DFT results

When a surface F atom (bonded to 2 Hf; 0.3 Å below the adsorbate-free surface's top heavy atom; one of 2 alike) beside intact adsorbed acetylacetone (enol) on fluorinated monoclinic HfO2(-111), with 18.3 F per nm² (coverage 0.76 per nm²) is calculated with r²SCAN+rVV10 (remark: the surface is metastable, as it has a lower form; a bond of the surface opens), the minimum F–Hf bond length is 1.96 angstrom and the longest F–Hf bond length is 2.58 angstrom.